First-principles data

At the ωB97M-V//r²SCAN+rVV10 level, the etch step *Zn + *OH + HF(g) → *Zn-F + H2O(g) (HF turning OH into H2O) on hydroxylated wurtzite ZnO(0001), with 5.6 bridging OH per nm² (1.08 nm² cell) (remark: not checked against measurements; the polar slab has an unscreened field; the product is barely a minimum) shows a ΔE_rxn (separated reactants → adsorbed products, before desorption) of -1.18 eV and an E_des of the gaseous product of 0.77 eV.

At the HSE06-D3(BJ)//r²SCAN+rVV10 level, the etch step (*Si)2(*SiCl)Si• + ClF3(g) → (*Si)2(*SiCl)SiF + ClF2(g) (the dangling bond taking F from ClF3) on Si(100)-(2×1):Cl with one Cl per dimer atom (1.18 nm² cell) (remark: not checked against measurements; other bonds change too) shows a ΔE (separated reactants → adsorbed products) of -6.11 eV.

At the RPBE//rev-vdW-DF2 level, the reaction of a surface-bound acac ligand with one O adatom yielding surface-bound CH3C(O)CC(CH3)O and OH on the (211) face of Ir (acac: acetylacetonate) (remark: not checked against measurements) shows an energy change of the surface reaction, each species adsorbed on its own of -0.20 eV.

At the optB88-vdW//r²SCAN+rVV10 level, the reaction O-H* + Ru(acac)3 → O-Ru(acac)2* + Hacac (Ru(acac)3 = tris(acetylacetonato)ruthenium) on amorphous TiO2 with 4.1 OH per 100 Å² of surface (1.46 nm² cell) (remark: not checked against measurements; one patch of a glass that a learned potential made) shows a ΔE, separated reactants → adsorbed products of -1.45 eV, a reaction energy from the separated reactants to the separated products of 0.39 eV, an overall reaction energy, separated reactants to separated products (annealed surface) of -0.56 eV and a by-product desorption energy of 1.84 eV.

According to r²SCAN+rVV10//rev-vdW-DF2, *BHF → *BH + *F over Mo(110) (remark: not checked against measurements) has an energy change of the surface reaction, each species adsorbed on its own of -0.01 eV.

According to r²SCAN+rVV10, the reaction Si-CH3 + H2S → Si-SH + CH4 of one molecule with one Si-CH3 bond in hydrogenated amorphous silicon carbon nitride (SiCN:H) with 39 at.% H (model composition Si36N22C28H54) (at one 1.87 Å bond picked for a low transition state, with the attacked Si bonded to 1 N and 3 C, and the leaving C to 3 H and 1 Si at angles of 111°, 111° and 112° to the bond) (remark: this method missed its lab check on reaction energies; the glass is a bond-switching model) has a reaction energy E_rxn (w.r.t. the isolated molecule and bare glass, by-product outgassed, negative if downhill) of -0.88 eV.

At the r²SCAN+rVV10//rev-vdW-DF2 level, the dissociation of adsorbed SiH3OCH(CH3)2 into adsorbed CH3CH(CH3)O and SiH3 on Si-terminated C49 TiSi2(021) (lattice parameters a < c < b) (remark: not checked against measurements) shows an energy change of the surface reaction, each species adsorbed on its own of -1.53 eV.

At the optB88-vdW//rev-vdW-DF2 level, the surface reaction AlH* ⟶ Al* + H* on the Al/Ir-terminated IrAl(110) slab (remark: this method puts whole depositions too far uphill) shows an energy change of the surface reaction, each species adsorbed on its own of -0.04 eV.

At the r²SCAN+rVV10//rev-vdW-DF2 level, scission of surface-bound RhH(PF3) into surface-bound RhH and PF3 on Rh(111) (remark: this method puts whole depositions too far uphill; a ligand is bound by another atom than usual; the slab's lower magnetic state isn't used) shows an energy change of the surface reaction, each species adsorbed on its own of 0.14 eV.

According to HSE06-D3(BJ)//r²SCAN+rVV10 with a ωB97M-V cluster correction, the etch step (*Ge)GeCl3 → *GeCl + GeCl2(g) (GeCl2 leaving; once the site has reacted with 2 HCl) on Cl-terminated Ge(100)-(2×1), one Cl per dimer atom (1.28 nm² cell) (remark: r2SCAN+rVV10 missed its lab check on desorption; includes the strain of a crowded layer) has a ΔE to the separated products of 0.56 eV and an E_des of the gaseous product of 0.53 eV.

According to HSE06-D3(BJ)//r²SCAN+rVV10, the reaction MoCl5 → MoCl4* + Cl* at a full inhibitor layer of (dimethylamino)trimethylsilane (bound by SiMe3(NMe2) → SiC4H12N* + CH3*; 0.9 per nm²) on adsorbate-free amorphous Al2O3 (1.11 nm² cell) (remark: not checked against measurements; one patch of a glass that a learned potential made) has a ΔE, separated reactants → adsorbed products of -1.95 eV.

According to RPBE//rev-vdW-DF2, the reaction RuO(cymene)* → RuO* + cymene* on Ru(0001) (cymene: p-cymene) (remark: this method puts whole depositions too far uphill) has an energy change of the surface reaction, each species adsorbed on its own of 0.37 eV.

According to HSE06-D3(BJ)//r²SCAN+rVV10, the reaction N-H* + MoO2(acac)2 → N-MoO2(acac)* + Hacac (MoO2(acac)2 = bis(acetylacetonato)dioxomolybdenum) on amorphous Si3N4 with 4.3 NH2 and 4.3 NH per nm² (2.33 nm² cell) (remark: not checked against measurements; its edge-sharing tetrahedra may be unusually reactive; one patch of a glass that a learned potential made; the slab has a lower form) has a ΔE, separated reactants → adsorbed products of -1.06 eV, a reaction energy from the separated reactants to the separated products of -0.38 eV and a by-product desorption energy of 0.69 eV.

At the optB88-vdW//rev-vdW-DF2 level, the reaction MoO* → Mo* + O* on Mo/Si-terminated tetragonal MoSi2(110) (remark: this method puts whole depositions too far uphill) shows an energy change of the surface reaction, each species adsorbed on its own of 0.16 eV.

At the RPBE//rev-vdW-DF2 level, *N2O → *N2 + *O over Ni(111) (remark: not checked against measurements) shows an energy change of the surface reaction, each species adsorbed on its own of -2.91 eV.

At the rev-vdW-DF2 level, *CH3CCH2 → *CH2CCH2 + *H over Co(0001) (remark: not checked against measurements; the program warned about an electronic state) shows an energy change of the surface reaction, each species adsorbed on its own of 0.05 eV.

According to rev-vdW-DF2//r²SCAN+rVV10, the reaction OH* + aniline → NHPh* + H2O on amorphous InGaZnO4 with 6.9 OH per 100 Å² of surface (1.16 nm² cell) (remark: not checked against measurements; one patch of a glass that a learned potential made; the slab has a lower form) has a ΔE, separated reactants → adsorbed products of -0.55 eV.

According to rev-vdW-DF2, the reaction AlH(iPr-amd)* → Al(iPr-amd)* + H* on Cu(111) (iPr-amd: N,N'-diisopropylacetamidinate) (remark: this method puts whole depositions too far uphill) has an energy change of the surface reaction, each species adsorbed on its own of -0.08 eV.

At the RPBE//rev-vdW-DF2 level, the splitting of adsorbed SiH3N(C(CH3)(NCH3))(CH3) into surface-bound SiH3 and N,N'-dimethylacetamidinate fragments on the CoSi(100) face terminated by both cobalt and silicon (Me-amd: N,N'-dimethylacetamidinate) (remark: not checked against measurements) shows an energy change of the surface reaction, each species adsorbed on its own of -0.54 eV.

According to r²SCAN on r²SCAN+rVV10 geometries, the reaction Si-C + HF → Si-F + H-C of one molecule with one Si-C bond in hydrogenated amorphous silicon carbon nitride (SiCN:H) with 21 at.% H (model composition Si46N32C26H28) (mean over 3 typical bonds) (remark: the same calculation in r2SCAN+rVV10 missed its lab check on reaction energies; the glass is a bond-switching model; this glass's gap and easiest reactions may be those of defects; many such bonds gave no path) has a ΔEr with respect to the isolated gas molecule and the empty glass host (exothermic if < 0) of 0.22 eV.

At the rev-vdW-DF2 level, the reaction SiH3SiH2SiH2* → SiH2SiH2* + SiH3* on Ru/Si-terminated CsCl-type RuSi(110) (remark: not checked against measurements; an adsorbate has partly split; a bond is so stretched that an adsorbate may be little more than its pieces) shows an energy change of the surface reaction, each species adsorbed on its own of 0.06 eV.

At the rev-vdW-DF2//r²SCAN+rVV10 level, the reaction MoOCl4 → MoCl4* + O* on bare WC(0001), ending in W (0.88 nm² cell) (remark: not checked against measurements) shows a ΔE, separated reactants → adsorbed products of -6.78 eV.

According to RPBE//rev-vdW-DF2, the reaction C2H5* → CH3* + CH2* on Al/Sc-terminated Al3Sc(111) (remark: not checked against measurements) has an energy change of the surface reaction, each species adsorbed on its own of -0.13 eV.

According to optB88-vdW//rev-vdW-DF2, COOH_ads → CO2_ads + H_ads on silicon-terminated Mo3Si(110) (remark: not checked against measurements) has an energy change of the surface reaction, each species adsorbed on its own of 0.09 eV.